| Crystal | Space group | Case | Theory | Remark | Top optical phonon [cm⁻¹] |
|---|---|---|---|---|---|
| ordered In0.5Al0.5As | P3m1, No. 156 | - | r²SCAN | without LO-TO splitting | 351 |
| MoSc2S | R-3m, No. 166 | - | GGA-PBEsol | without LO-TO splitting | 344 |
| Cd2ZnS2Te | P3m1 | - | PET-OMat-S (machine-learned potential) | without LO-TO splitting | 283 |
| C16H30Si2 | P-1, No. 2 | at 2 GPa | PET-OMAD-S+D3(BJ) (machine-learned potential) | without LO-TO splitting | 3083 |